DFT results

Within isotropic Eliashberg theory in PBEsol, TlAgTh (space group P6$_{3}$mc, #186) is found to have a superconducting temperature by isotropic Eliashberg theory of 0.0 K.
Within at 0 K, r2SCAN, RbSeO$_{2}$F (space group P3$_{1}$, #144) is found to have a largest clamped Pockels coefficient r of 7.45 pm/V, a clamped n³r in the best direction of 32.5 pm/V and a largest clamped n³r over the permittivity along the field of 4.49 pm/V.
Within DFT-PBEsol, PtTc$_{2}$ (space group R$\bar{3}$m, #166) is found to have a logarithmic mean energy of the phonons that couple of 20.5 meV, a London penetration depth without defects of 35 nm, a coherence length without defects of 2812 nm and a product of λ and the phonons' mean square energy of 190 meV².
Within DFT-PBEsol, TaBeB (space group P-6m2) is found to have a density of 11.38 g/cm³ and a states at Fermi level of 0.06 per eV per atom.